When the scandium antimonide Sc5Sb2 (C2/c) is calculated with r2SCAN+rVV10, the maximum local moment m_max is 0.35 Bohr magnetons, the spontaneous magnetization is 0.18 T, the absolute spin polarisation at the Fermi level is 32 % and the ferromagnetic stabilization energy relative to the lowest competing magnetic order is 8 meV per magnetic atom. We ran r2SCAN, over all directions on Cs2AgBiF6 (Fm-3m) and found that its electron effective mass m* is 0.79 m_0. We ran r2SCAN on the Ti-Co-Pt compound TiCoPt2 (P4/mmm) and found that its net magnetization is 0.0 μB per atom. When BiAsS3 (Pnma) is calculated with r2SCAN+D4, the theoretical band gap is 1.2 eV. We ran evGW0 on brownmillerite-type Ca2Al2O5 and found that its theoretical band gap is 6.7 eV. When ordered Sn0.25Ge0.5Si0.25 (I-42d) is calculated with PBEsol, the bulk modulus B_0 is 66 GPa. We ran r2SCAN on the iron silicide Fe13Si3 (Pm-3m) and found that its calculated density is 7.42 g/cm3, its formation energy ΔE_cp relative to the most competing phases is 17 meV per atom, its cohesive energy is 4.82 eV/atom and its Fermi-level density of states is 0.71 per eV per atom. When the neodymium bismuth telluride Nd4Bi3Te (I4/mmm) is calculated with r2SCAN+rVV10, the volume is 33 Å3/atom.